Compound  Symmetry  Case  Functional  Remark  Result
reaction Mo(CH3C(CH2)(CH3)N)((CH3)3CN)(N(CH3)2)2* → Mo((CH3)3CN)(N(CH3)2)2* + CH3C(CH2)(CH3)N* on Si-terminated Mo5Si3(110)  -  -  rev-vdW-DF2  this method missed its lab check  activation energy from the adsorbed reactant 1.22 eV
fluorinated alpha-Al2O3(0001), 10.2 F/nm²  -  ligand transfer F* + Zn(C2H5)2 → C2H5* + ZnF(C2H5), which hands C2H5 to a top Al atom (originally bonded to 2 O and 2 F), simulation cell with a 1.37 nm² cross-section parallel to the surface  HSE06-D3(BJ)//r²SCAN+rVV10  not checked against measurements; the starting site has a lower form  ΔE of the deepest bound state found vs. the separated reactants -1.54 eV; ΔEr from the lowest-energy bound state found to the separated products 1.89 eV
Zn diffusion along the coincidence interface of Cu(111) with Al-terminated α-Al2O3(0001)  -  matched at 13:4 surface cells, rotated by 13.9°, Al2O3 strained by -4.2% and -4.2%  PBEsol  the same calculation in r2SCAN missed its lab check; an idealized interface; the cell's two interfaces act on each other across the thin layer  energy of substitutional Zn above the most favourable Zn configuration there 0.00 eV
the gas-phase abstraction Sn(CH3)4 + O → Sn(CH2)(CH3)3 + OH  -  -  r²SCAN-D4//ωB97X-D3(BJ)  the same calculation in ωB97M-V missed its lab check on activation energies  enthalpy barrier at 298 K with respect to the free reactants on the triplet potential energy surface -23.8 kJ/mol
non-crystalline In-Ga oxide of metal composition In:Ga = 3:1  -  O atom (bonded to 4 In; 2.70 Å from the defect) at an O vacancy holding one H (charge -1; as H on metal; the missing O was bonded to 4 In; nearest metals In at 1.7 Å, In at 2.3 Å, In at 2.4 Å, In at 2.7 Å and In at 3.2 Å)  LAK on r²SCAN geometries  such values missed their lab check; a learned potential made the glass; it may ionize in a larger cell; metals trap two of the electrons, and in HSE06 such forms are almost never as stable as charge +1  C_Q(¹⁷O) 2.77 MHz
Al_Hf in an amorphous HfO2/amorphous SiO2 stack between TiN(001) electrodes with 1.7 excess O per nm²  -  5.8 Å from the electrode's outer plane at interface 1 (with the amorphous HfO2), in the amorphous HfO2, at a site bonded to 7 O, 8.6×10¹³ per cm²  LAK  one site in one model; includes a wider rearrangement of the stack; not checked against measurements  formation energy at the electrode's Fermi level, against fcc Al and hcp Hf 0.87 eV
MgZnSe2  P-4m2  zinc-site rhenium, ordered structure, atoms exchanged with the bulk elements  rev-vdW-DF2 with HSE06 band edges  not checked against measurements  defect formation enthalpy with the Fermi energy at midgap 4.75 eV; favored charge state for the Fermi level at the gap center 1 e
non-crystalline In-Zn oxide of metal composition In:Zn = 2:1  -  In atom (bonded to 6 O; 3.08 Å from the defect) at an O vacancy holding one H (charge -1; as H on metal; the missing O was bonded to 3 In; nearest metals In at 1.9 Å, In at 2.0 Å, In at 2.7 Å, Zn at 3.0 Å and Zn at 3.1 Å)  r2SCAN  such values missed their lab check, which had only other elements; a learned potential made the glass; it may ionize in a larger cell; metals trap two of the electrons, and in HSE06 such forms are almost never as stable as charge +1  nuclear quadrupole interaction constant C_Q(¹¹⁵In) -224 MHz; asymmetry ηQ of the quadrupole coupling tensor 0.67